Computed values

formula; space group; theory; electron work function [eV]
α-Ta₅Si₃ (101); I4/mcm; r2SCAN meta-GGA; 4.2